Simulation summary

DFT-r2SCAN gives CsRbHgCl4 [#40] a volumetric mass density of 3.69 g cm⁻³, a signed distance to the hull of all other phases (positive above) of 23 meV atom⁻¹ and a cohesion energy of 2.66 eV/atom.

r2SCAN+rVV10 gives TlAuS2 [#152] a volumetric mass density of 8.37 g cm⁻³ and a cohesion energy of 3.20 eV/atom.